Computed values

amorphous InGaZnO4 of low density (4.75 g/cm³), O atom (bonded to 1 In, 1 Ga and 1 Zn; 2.88 Å from the defect) at interstitial H (charge -1; as H on metal; nearest metals Zn at 1.6 Å, In at 2.5 Å, Zn at 2.7 Å, Zn at 3.0 Å and In at 3.1 Å) by LAK on r2SCAN geometries (remark: such values missed their lab check; a learned potential made the glass; usually not the lowest form at this charge; includes a lasting rearrangement of the glass) => ¹⁷O C_Q 3.70 MHz
dissociation of adsorbed CH3I into adsorbed CH3 and I on the N/Ti-terminated TiN(100) surface by rev-vdW-DF2 (remark: this method missed its lab check) => activation energy from the adsorbed reactant 0.29 eV, transition-state energy referenced to the vapor-phase reactant -0.24 eV